Calculated properties

Crystal, Space group, System, Theory, Remark, Result
FeRu5Sn6, C2/m, -, HISS, -, mean density of states in a window of roughly ±0.4 eV centred on EF 0.277 states/eV per atom; spin polarisation near the Fermi level -32.04 %; max. atomic spin moment ms 3.199 Bohr magnetons
Pd9AgBi2, P4/mmm, P = 4 GPa, vdW-DF-C09, -, mean density of states in a window of roughly ±0.4 eV centred on EF 0.637 states/eV per atom
HfReSe3Te, Pm, -, r²SCAN, -, mean density of states in a window of roughly ±0.4 eV centred on EF 0.543 states/eV per atom
Hf3CdC2, P63/mmc, +0.8% biaxial strain in the (11-20) plane, PBEsol, -, mean density of states in a window of roughly ±0.4 eV centred on EF 0.392 states/eV per atom; strain energy per atom 1.845 meV per atom; average of the two in-plane principal stresses (tension taken as positive) 2.413 GPa
SnMoS4, Pmma, "(010) biaxial strain, ε = +1.6%", MS2, -, mean density of states in a window of roughly ±0.4 eV centred on EF 0.326 states/eV per atom
Ta3WAl12, Immm, "(001) biaxial strain, ε∥ = +3%, ε⊥ = 0", PBEsol, -, mean density of states in a window of roughly ±0.4 eV centred on EF 0.317 states/eV per atom; strain energy per atom 29.52 meV per atom; average of the two in-plane principal stresses (tension taken as positive) 9.522 GPa
Ag8CuSn3, P3m1, P = 0.5 GPa, r2SCAN+D3(BJ), doubtful, mean density of states in a window of roughly ±0.4 eV centred on EF 0.341 states/eV per atom
NbPt, Pnma, on the lattice of NbCo, vdW-DF-cx, -, mean density of states in a window of roughly ±0.4 eV centred on EF 0.663 states/eV per atom
Zr2Ti3Si4, P21/c, -, revTPSS, -, mean density of states in a window of roughly ±0.4 eV centred on EF 0.621 states/eV per atom
Cu2C3S3, P-1, at 12 GPa, SOGGA, -, mean density of states in a window of roughly ±0.4 eV centred on EF 0.280 states/eV per atom
Fe2Ru5Si, Pbam, -, PBEsol, not the ground state, mean density of states in a window of roughly ±0.4 eV centred on EF 1.020 states/eV per atom; spin polarisation near the Fermi level -6.87 %; isotropic shear modulus μ (Hill approximation) 133.2 GPa; polycrystalline Young's modulus (Hill) 343.4 GPa; max. atomic spin moment ms 1.939 Bohr magnetons; VRH Poisson's ratio 0.289
La2Fe4AsPN2, Amm2, NM calculation, optB88-vdW, -, mean density of states in a window of roughly ±0.4 eV centred on EF 0.779 states/eV per atom
Ti4CoNi3, Cm, "Cm site ordering, fraction of unlike pairs = 50%", HSE06, -, mean density of states in a window of roughly ±0.4 eV centred on EF 0.487 states/eV per atom
Nb3GeO6, P6322, -, MS2, -, mean density of states in a window of roughly ±0.4 eV centred on EF 0.419 states/eV per atom
In2Al4N3Sb3, Cm, -, optPBE-vdW, doubtful, mean density of states in a window of roughly ±0.4 eV centred on EF 0.142 states/eV per atom
Sb6SeS5, P1, -, r2SCAN+D3(BJ), -, mean density of states in a window of roughly ±0.4 eV centred on EF 0.096 states/eV per atom